First-principles data

crystal	symmetry	case	functional	remark	result
Ta₂WMoP₄	P3m1	-	DFT-PBEsol	-	electronic DOS in a window of about ±0.2 eV centered on the Fermi energy 0.416 states/eV per atom; Voigt–Reuss–Hill shear modulus 141.3 GPa; VRH-averaged elastic modulus E 351.8 GPa; elastic constant C$_{11}$ 331.7 GPa; elastic constant C$_{12}$ 133.7 GPa; elastic constant C$_{13}$ 179.5 GPa
ScMnAsO	P4/nmm	+1% biaxial strain in the (001) plane	PBEsol+DMFT	-	largest long-lived d-shell local moment in the paramagnetic state 3.247 Bohr magnetons; largest instantaneous d-shell magnetic moment 3.478 Bohr magnetons
YAgSSe	R-3m	-	DFT (r2SCAN)	without LO-TO splitting	highest-frequency Γ mode without LO–TO splitting 297 1/cm
YTiIr$_{2}$Al	I$\bar{4}$m2	-	optB88-vdW	-	enthalpy of formation -0.94 eV/atom